Computed values

CsPO₃ [Pnma] by r²SCAN -> volume 19.8 Å³/atom
HgCd₂Br₆ [R3̄m] by r²SCAN+rVV10 -> volume 29.0 Å³/atom
Mg₄Cu₃Sn₄ [P4̄m2] by r²SCAN -> volume 21.1 Å³/atom
YTaON2 [Cmcm] by r²SCAN -> volume 11.9 Å³/atom